DFT results

r2SCAN run on Ag2 Ge1 La2 Si1 [P-6m2] finished: La 5d orbital occupancy per atom = 2.0, EF-referenced center of mass of the occupied La 5d partial DOS = -2.54 eV, La 4f orbital occupancy per atom = 0.2, EF-referenced center of mass of the occupied La 4f partial DOS = -1.76 eV, Ag 4d orbital occupancy per atom = 9.7, EF-referenced center of mass of the occupied Ag 4d partial DOS = -5.50 eV
r2SCAN run on As1 Au1 Sb2 [Cm] finished: As 4s orbital occupancy per atom = 1.8, EF-referenced center of mass of the occupied As 4s partial DOS = -11.03 eV, As 4p orbital occupancy per atom = 3.5, EF-referenced center of mass of the occupied As 4p partial DOS = -3.57 eV
r2SCAN run on Ca6 Nb1 O8 [Fm-3m] finished: Nb 4d orbital occupancy per atom = 2.9, occupied Nb 4d band center relative to the valence band maximum = -5.48 eV, O 2p orbital occupancy per atom = 5.3, occupied O 2p band center relative to the valence band maximum = -5.34 eV
r2SCAN+rVV10 run on C23H14O [P-1] finished: C 2p orbital occupancy per atom = 2.8, occupied C 2p band center relative to the valence band maximum = -5.13 eV, H 1s orbital occupancy per atom = 0.7, occupied H 1s band center relative to the valence band maximum = -6.24 eV, O 2p orbital occupancy per atom = 4.6, occupied O 2p band center relative to the valence band maximum = -3.83 eV
r2SCAN run on As1 Bi1 Nb2 Ru2 [Pm] finished: Bi 6p orbital occupancy per atom = 3.4, occupied Bi 6p band center relative to the valence band maximum = -3.58 eV, As 4s orbital occupancy per atom = 1.5, occupied As 4s band center relative to the valence band maximum = -11.61 eV, As 4p orbital occupancy per atom = 3.6, occupied As 4p band center relative to the valence band maximum = -3.89 eV
r2SCAN+rVV10 run on C24H26O6S2 [P-1] finished: C 2p orbital occupancy per atom = 2.8, occupied C 2p band center relative to the valence band maximum = -4.67 eV, H 1s orbital occupancy per atom = 0.6, occupied H 1s band center relative to the valence band maximum = -5.61 eV, O 2p orbital occupancy per atom = 4.7, occupied O 2p band center relative to the valence band maximum = -3.63 eV
r2SCAN run on As4 Ca2 Cu1 Rh3 [P-4m2] finished: As 4p orbital occupancy per atom = 3.8, EF-referenced center of mass of the occupied As 4p partial DOS = -4.05 eV
r2SCAN+rVV10 run on Sc3 Se1 Te3 [I4_132] finished: Se 4p orbital occupancy per atom = 4.8, EF-referenced center of mass of the occupied Se 4p partial DOS = -5.01 eV
r2SCAN run on Cs1 Se8 Ti5 [C2/m] finished: Cs 5p orbital occupancy per atom = 6.0, EF-referenced center of mass of the occupied Cs 5p partial DOS = -9.38 eV, Ti 3d orbital occupancy per atom = 2.7, EF-referenced center of mass of the occupied Ti 3d partial DOS = -2.55 eV, Se 4p orbital occupancy per atom = 4.7, EF-referenced center of mass of the occupied Se 4p partial DOS = -3.62 eV
r2SCAN run on Co2 La8 Rh3 [C2/m] finished: La 5d orbital occupancy per atom = 2.1, EF-referenced center of mass of the occupied La 5d partial DOS = -1.86 eV, La 4f orbital occupancy per atom = 0.2, EF-referenced center of mass of the occupied La 4f partial DOS = -1.83 eV, Co 3d orbital occupancy per atom = 8.0, EF-referenced center of mass of the occupied Co 3d partial DOS = -1.53 eV
r2SCAN+rVV10 run on C2H10Cl2N2 [P21/c] finished: C 2p orbital occupancy per atom = 2.9, occupied C 2p band center relative to the valence band maximum = -5.20 eV, H 1s orbital occupancy per atom = 0.6, occupied H 1s band center relative to the valence band maximum = -6.00 eV, N 2p orbital occupancy per atom = 3.9, occupied N 2p band center relative to the valence band maximum = -7.15 eV
r2SCAN+rVV10 run on Ac5 K1 S8 [I-4] finished: K 3p orbital occupancy per atom = 6.0, occupied K 3p band center relative to the valence band maximum = -12.42 eV, Ac 6d orbital occupancy per atom = 1.8, Ac 5f orbital occupancy per atom = 0.5, occupied Ac 5f band center relative to the valence band maximum = -2.46 eV, S 3p orbital occupancy per atom = 4.7
r2SCAN run on Ag1 Hf3 Rh4 [R-3m] finished: Hf 5d orbital occupancy per atom = 2.8, EF-referenced center of mass of the occupied Hf 5d partial DOS = -3.38 eV, Rh 4d orbital occupancy per atom = 8.3, EF-referenced center of mass of the occupied Rh 4d partial DOS = -3.22 eV, Ag 4d orbital occupancy per atom = 9.7, EF-referenced center of mass of the occupied Ag 4d partial DOS = -5.24 eV
r2SCAN run on Bi2 Ge1 Hf6 [P-62m] finished: Hf 5d orbital occupancy per atom = 3.2, EF-referenced center of mass of the occupied Hf 5d partial DOS = -2.31 eV, Ge 4s orbital occupancy per atom = 1.2, EF-referenced center of mass of the occupied Ge 4s partial DOS = -10.04 eV, Ge 4p orbital occupancy per atom = 3.0, EF-referenced center of mass of the occupied Ge 4p partial DOS = -3.92 eV
r2SCAN run on Fe4 V3 W1 Zr4 [Amm2] finished: Fe 3d orbital occupancy per atom = 6.7, EF-referenced center of mass of the occupied Fe 3d partial DOS = -2.62 eV
r2SCAN run on C2 Hf1 Ti1 [R-3m] finished: Hf 5d orbital occupancy per atom = 2.8, Ti 3d orbital occupancy per atom = 2.6, EF-referenced center of mass of the occupied Ti 3d partial DOS = -2.89 eV, C 2p orbital occupancy per atom = 3.3, EF-referenced center of mass of the occupied C 2p partial DOS = -2.92 eV
r2SCAN run on Ca2 Ge3 Ir4 Sn1 [P-4m2] finished: Ge 4s orbital occupancy per atom = 1.5, EF-referenced center of mass of the occupied Ge 4s partial DOS = -9.55 eV, Ge 4p orbital occupancy per atom = 2.9, EF-referenced center of mass of the occupied Ge 4p partial DOS = -4.16 eV
r2SCAN run on Au2 Y1 Zn2 [I4/mmm] finished: Y 4d orbital occupancy per atom = 2.2, EF-referenced center of mass of the occupied Y 4d partial DOS = -2.72 eV, Au 5d orbital occupancy per atom = 9.7, EF-referenced center of mass of the occupied Au 5d partial DOS = -5.16 eV, Zn 3d orbital occupancy per atom = 10, EF-referenced center of mass of the occupied Zn 3d partial DOS = -7.57 eV
r2SCAN run on Ga1 Ni1 V6 [Pm-3] finished: V 3d orbital occupancy per atom = 4.0, EF-referenced center of mass of the occupied V 3d partial DOS = -1.67 eV, Ni 3d orbital occupancy per atom = 8.7, EF-referenced center of mass of the occupied Ni 3d partial DOS = -2.67 eV, Ga 4s orbital occupancy per atom = 1.2, EF-referenced center of mass of the occupied Ga 4s partial DOS = -7.55 eV
r2SCAN run on La2CuSn2 [C2/m] finished: Sn 5s orbital occupancy per atom = 1.4, EF-referenced center of mass of the occupied Sn 5s partial DOS = -7.56 eV, Sn 5p orbital occupancy per atom = 2.9, EF-referenced center of mass of the occupied Sn 5p partial DOS = -2.29 eV
r2SCAN run on Al6 Pd1 Y2 [P-3m1] finished: Y 4d orbital occupancy per atom = 2.3, EF-referenced center of mass of the occupied Y 4d partial DOS = -1.98 eV, Pd 4d orbital occupancy per atom = 9.3, EF-referenced center of mass of the occupied Pd 4d partial DOS = -3.87 eV, Al 3p orbital occupancy per atom = 2.2, EF-referenced center of mass of the occupied Al 3p partial DOS = -3.15 eV
r2SCAN run on Ho1 Sn2 Zn1 [P4/nmm] finished: Ho 5d orbital occupancy per atom = 2.5, EF-referenced center of mass of the occupied Ho 5d partial DOS = -2.41 eV, Zn 3d orbital occupancy per atom = 10, EF-referenced center of mass of the occupied Zn 3d partial DOS = -7.78 eV, Sn 5s orbital occupancy per atom = 1.5, EF-referenced center of mass of the occupied Sn 5s partial DOS = -7.40 eV
r2SCAN run on Fe4 Ni5 Rh4 [I4/m] finished: Fe 3d orbital occupancy per atom = 6.5, EF-referenced center of mass of the occupied Fe 3d partial DOS = -3.51 eV, Ni 3d orbital occupancy per atom = 8.8, EF-referenced center of mass of the occupied Ni 3d partial DOS = -2.30 eV, Rh 4d orbital occupancy per atom = 8.4, EF-referenced center of mass of the occupied Rh 4d partial DOS = -2.83 eV
r2SCAN run on Cr2 La2 N1 Si2 [C2/m] finished: La 5d orbital occupancy per atom = 2.0, EF-referenced center of mass of the occupied La 5d partial DOS = -2.38 eV, La 4f orbital occupancy per atom = 0.2, EF-referenced center of mass of the occupied La 4f partial DOS = -1.87 eV, Cr 3d orbital occupancy per atom = 4.9, EF-referenced center of mass of the occupied Cr 3d partial DOS = -1.99 eV
r2SCAN+U run on O6 Pu1 Tl1 V1 [C2] finished: Tl 6s orbital occupancy per atom = 1.9, occupied Tl 6s band center relative to the valence band maximum = -2.16 eV, Tl 6p orbital occupancy per atom = 0.4, occupied Tl 6p band center relative to the valence band maximum = -2.66 eV, Pu 6d orbital occupancy per atom = 1.5, occupied Pu 6d band center relative to the valence band maximum = -3.61 eV
r2SCAN run on Mg4 Ni1 Sb1 [Immm] finished: Ni 3d orbital occupancy per atom = 9.1, EF-referenced center of mass of the occupied Ni 3d partial DOS = -2.06 eV, Sb 5s orbital occupancy per atom = 1.9, EF-referenced center of mass of the occupied Sb 5s partial DOS = -9.99 eV, Sb 5p orbital occupancy per atom = 4.7, EF-referenced center of mass of the occupied Sb 5p partial DOS = -3.45 eV
r2SCAN run on Cd1 F5 Hg1 [C2/c] finished: Hg 5d orbital occupancy per atom = 9.5, occupied Hg 5d band center relative to the valence band maximum = -4.86 eV, Cd 4d orbital occupancy per atom = 9.9, occupied Cd 4d band center relative to the valence band maximum = -5.62 eV, F 2p orbital occupancy per atom = 5.7, occupied F 2p band center relative to the valence band maximum = -2.47 eV
r2SCAN+rVV10 run on K2TiI4Cl2 [C2/m] finished: Cl 3p orbital occupancy per atom = 5.5, occupied Cl 3p band center relative to the valence band maximum = -3.02 eV
r2SCAN run on Co1 Fe1 Rh4 [P4/mmm] finished: Fe 3d orbital occupancy per atom = 6.5, EF-referenced center of mass of the occupied Fe 3d partial DOS = -3.65 eV, Co 3d orbital occupancy per atom = 7.6, EF-referenced center of mass of the occupied Co 3d partial DOS = -2.98 eV, Rh 4d orbital occupancy per atom = 8.3, EF-referenced center of mass of the occupied Rh 4d partial DOS = -2.91 eV
r2SCAN run on Al1 Zn3 Zr2 [Pmm2] finished: Zr 4d orbital occupancy per atom = 3.5, EF-referenced center of mass of the occupied Zr 4d partial DOS = -1.77 eV, Zn 3d orbital occupancy per atom = 9.9, EF-referenced center of mass of the occupied Zn 3d partial DOS = -7.29 eV, Al 3p orbital occupancy per atom = 2.8, EF-referenced center of mass of the occupied Al 3p partial DOS = -2.72 eV
r2SCAN run on Bi1 Ga1 Hf4 [I422] finished: Hf 5d orbital occupancy per atom = 3.1, EF-referenced center of mass of the occupied Hf 5d partial DOS = -1.61 eV, Ga 4s orbital occupancy per atom = 1.1, EF-referenced center of mass of the occupied Ga 4s partial DOS = -6.60 eV, Ga 4p orbital occupancy per atom = 2.6, EF-referenced center of mass of the occupied Ga 4p partial DOS = -2.79 eV
r2SCAN run on La3Rh7Au2 [R-3m] finished: La 5d orbital occupancy per atom = 2.1, EF-referenced center of mass of the occupied La 5d partial DOS = -2.61 eV, La 4f orbital occupancy per atom = 0.2, EF-referenced center of mass of the occupied La 4f partial DOS = -1.79 eV, Rh 4d orbital occupancy per atom = 8.3, EF-referenced center of mass of the occupied Rh 4d partial DOS = -2.17 eV